Computed values

A C atom (bonded to 3 H and Al; one of 3 alike) of intact adsorbed AlMe3 on silicon (100) surface (2×1) whose dimers each carry one hydrogen atom and one NH2 group, with all the groups on the same side of the row (θ = 0.85 nm⁻²) was studied in r2SCAN on r2SCAN+rVV10 geometries, where its Bader effective charge of carbon in the ground state equals -0.68 e, its C Bader charge (core-hole state, incl. hole charge) equals -1.33 e, its screening electrons gained by the adsorbate with the core hole (Bader count, which overstates charge transfer) equals 0.08 and its spread of initial-state C 1s binding-energy shifts over like sites (maximum minus minimum) equals 0.34 eV.

A C atom (bonded to H, N and C; one of 2 alike) of intact adsorbed pyridine on bare hexagonal La2O3(0001) (coverage 0.83 per nm²) was studied in r2SCAN on r2SCAN+rVV10 geometries, where its Bader effective charge of carbon in the ground state equals 0.54 e.

Within r2SCAN on r2SCAN+rVV10 geometries, a C atom (in CH2; bonded to 2 H, and to C and Si of the surface) of reacted CH2 (turned into C2H5 (with CH3 from the slab, on Si)) on α-cristobalite SiO2(101) surface with 2.4 OSi(CH3)3 and 2.4 OH groups per nm² (θ = 0.61 nm⁻²) (remark: one of several forms of this termination; other products may be lower) is found to have a Bader effective charge of carbon in the ground state of -0.66 e, a C Bader charge (core-hole state, incl. hole charge) of -1.35 e and a screening electrons gained by the adsorbate with the core hole (Bader count, which overstates charge transfer) of 0.73.

A C atom (bonded to H, O and 2 C) of intact adsorbed iPrOH on fluorinated monoclinic HfO2(001), with 7.6 bridging F per nm² (coverage 0.95 per nm²) was studied in r2SCAN on r2SCAN+rVV10 geometries (remark: one of several forms of this termination; the surface is metastable, as it has a lower form), where its Bader effective charge of carbon in the ground state equals 0.43 e, its C Bader charge (core-hole state, incl. hole charge) equals -0.61 e and its screening electrons gained by the adsorbate with the core hole (Bader count, which overstates charge transfer) equals 0.11.